interstitial H near the interface of nitrided SiO2 on 4H-SiC(11-20) (1.5 Å into the 4H-SiC from interface 2, bonded to 1 N at charge +1, bonded to 2 Si at charge -1) was studied in HSE06 (remark: one site in one model; a metastable level; its depth differs with its charge; this method missed its lab check), where its Fermi level above the 4H-SiC VBM at which charge states 0 and -1 have equal formation energy equals 2.06 eV, its ε(0/-1) relative to the conduction band minimum of 4H-SiC, measured downward equals 1.08 eV, its (0/-1) charge transition level above the VBM of amorphous SiO2 equals 4.65 eV and its CTL (0/-1) depth below the a-SiO2 CBM equals 2.82 eV.